Simulation summary

DD-r²SCAN run on theta-Al2O3, Si substituting for Al neighboring Si substituting for Al, in its lowest form at each charge (remark: not checked against measurements) finished: relaxation volume in charge state 0 = -1.9 Å^3, dE_f/dε for biaxial strain in the (001) plane, tension positive, q = 0 = 90 meV/%, ∂E_form/∂ε for [100] uniaxial loading with free lateral relaxation, tensile strain positive, charge 0 = -81 meV/%
HSE06 run on 2H-AlN, Ca substituting for Al neighboring S substituting for N, in its lowest form at each charge (remark: the pair may not be bound; not checked against measurements) finished: relaxation volume at charge +2, Fermi level at the top of the valence band = 24.3 Å^3, relaxation volume of the defect with charge +2, electron chemical potential at the CBM = 38.3 Å^3, biaxial strain coefficient of the formation energy ((001) plane, tensile strain positive) in charge state +2, Fermi energy at the valence-band maximum = -336 meV/%, strain derivative of the defect formation energy for uniaxial stress along [100] (tensile strain positive), charge state +2, EF at the VBM, minimum over defect orientations = -120 meV/%, upper limit over orientations of the formation energy vs. tensile strain slope, uniaxial stress along [100], charge +2, Fermi energy at the valence band edge = -119 meV/%
HSE06 run on 4H-SiC in P63mc, As on Si's site next to vanadium (V, which isn't a vacancy) on Si's site, in its lowest form at each charge (remark: the pair may not be bound; not checked against measurements) finished: relaxation volume at charge +2, Fermi level at the top of the valence band = 3.9 Å^3, relaxation volume of the defect with charge +2, electron chemical potential at the CBM = 4.7 Å^3, biaxial strain coefficient of the formation energy ((001) plane, tensile strain positive) in charge state +2, Fermi energy at the valence-band maximum = -190 meV/%, strain derivative of the defect formation energy for uniaxial stress along [100] (tensile strain positive), charge state +2, EF at the VBM, minimum over defect orientations = -76 meV/%, upper limit over orientations of the formation energy vs. tensile strain slope, uniaxial stress along [100], charge +2, Fermi energy at the valence band edge = -75 meV/%